First-principles data

At the PBEsol level, the band of the symmetric Si-Cl stretch of Cl bonded to Si (one mode per cell) at the reacting site after the step O-SiMe3* + SiCl4 → O-SiCl3* + SiMe3Cl (earlier: SiMe3(NMe2) binds at O-H and loses NMe2 as HNMe2) on α-cristobalite SiO2(101) with a single-silanol density of 4.9 nm⁻² (1.6 nm² cell) (remark: not checked against measurements; the product may have lower forms; less sure, as it couples to atoms that were held) shows an IR intensity per cell with the field normal to the surface of 20 km/mol.